Computed values

[Stillinger-Weber (force field)] trigonal ordered Cd₀.₅Zn₀.₅Se (P3m1), -3% strain applied along the [11̄00] axis: energy relative to the unstrained cell = 6.373 meV/atom, uniaxial stress, positive in tension = -2.635 GPa
[PBEsol] hexagonal diamond Si (P63/mmc), +1% biaxial strain in the (10-10) plane, other dimensions held: energy relative to the unstrained cell = 2.873 meV/atom, mean in-plane stress, positive in tension = 2.262 GPa